Computed values

theta-Al2O3 [C2/m], Mg_Al, charge 0, spin 1/2, on the Al site with 6 O at a mean 1.93 Å, about C1 symmetry, nucleus: O with 3 Al at 1.77 to 1.89 Å, 3.08 Å from the atom with the most spin by HSE (remark: HSE06, which gave the structure, may spread the hole too far) → net p spin on the atom (in its PAW sphere) 0.018 electrons
ferroelectric orthorhombic HfO2, nearest-neighbor Mg_Hf–V_O pair, charge -1, spin 1/2, on the O site with 3 Hf at a mean 2.10 Å, about C1 symmetry, nucleus: O with 4 Hf at 2.10 to 2.32 Å, 2.2 Å from the atom with the most spin by HSE (remark: the electron may be partly the host's own) → net p spin on the atom (in its PAW sphere) 0.018 electrons